Li3BrICl [Cc, no. 9], -1.5% (100) biaxial strain | GGA-PBEsol | volume 24.7 Å^3/atom
GaAlBP3 [P3m1], at 8 GPa | MS1 | calculated direct band gap 1.939 eV
ordered Hg0.6Zn0.4S [Imm2, no. 44] | GGA-PBEsol (remark: doubtful: the gap is so narrow that the bands may be inverted) | CBM effective mass 0.04 m0
ZnCa4 [I4/mmm, no. 139] | GGA-PBEsol | incompressibility 23 GPa
ordered Cs0.5Rb1.5Te [P-4m2, no. 115] | LDA | volume 48.7 Å^3/atom
Sc2MgO4 [Imma, no. 74] | GGA-PBEsol (remark: doubtful) | hole effective mass (harmonic mean over directions) 2.792 m0
Cu2HfS3 [P21/m] | PET-OMat-S (machine-learned potential) | volume 19.1 Å^3/atom
Be2KCsBr6 [Cm, no. 8], +1.5% biaxial strain parallel to (100), zero out-of-plane strain | r²SCAN | mean high-frequency relative permittivity 2.701 | direction-averaged n(0) 1.644